DFT results

compound & space group & functional & remark & ΔH_mix relative to Ru2As3P (Pm) and Ru2As3Bi (Pm) [meV/atom] \\
\hline
Ru4As6BiP & Cm & HSEsol & doubtful: it includes the strain energy of another functional's geometry & 14.36 \\